Computed values

Task: estimate the PBEsol on HSE06 geometries result for Be on Ga's site in β-Ga2O3 (space group C2/m) (charge +1, spin 1, on the Ga site with 4 O at a mean 1.84 Å, about C1 symmetry, nucleus: Ga with 4 O at 1.83 to 1.87 Å, 5.13 Å from the atom with the most spin) (remark: a lower, rearranged state exists).
Answer: quadrupole coupling eQVzz/h of ⁶⁹Ga 19.5 MHz and net spin on the atom (in its Voronoi cell) -0.002 electrons

Q: What does PBEsol on HSE06 geometries give for a Sr atom occupying a Ga lattice site (Sr$_{Ga}$) in gallium nitride (GaN) (charge 0, spin 1/2, about Cs symmetry, nucleus: Ga with 4 N at 1.94 to 2.00 Å, 4.94 Å from the atom with the most spin)?
A: The quadrupole coupling eQVzz/h of ⁶⁹Ga is 9.11 MHz and the net spin on the atom (in its Voronoi cell) is 0.000 electrons.